Computed values

[DFT (r2SCAN)] Pt3AgSn4 [Cmce]: formation enthalpy = -0.42 eV per atom
[r²SCAN+U] TlTiTaO6 [P2_1/c, No. 14]: crystallographic density D_x = 8.14 g cm⁻³, signed distance to the hull of all other phases (positive above) = 12 meV per atom
[DFT (r2SCAN)] gallium ferrite (01-12) [R-3, No. 148]: specific surface energy = 1.33 J/m^2
[DFT (r2SCAN)] Li5Ba6Cu5MgGe4Si2S24 [P2, No. 3]: V/N = 22.7 Å³ per atom
[DFT (r2SCAN)] Ca2ScTaO6 [P2_1/c, No. 14]: magnetic moment = 0.00 Bohr magnetons per atom
[DFT (r2SCAN)] Nb4CuGe3 [I4/mcm]: magnetic moment = 0.00 Bohr magnetons per atom
[DFT (PBEsol)] Ti14W4B4C17 (0001) [R-3m, No. 166]: E_vac − E_F = 6.46 eV
[DFT (r2SCAN)] Sc2CoGa [Fm-3m, No. 225]: shear modulus = 58 GPa, elastic modulus = 144 GPa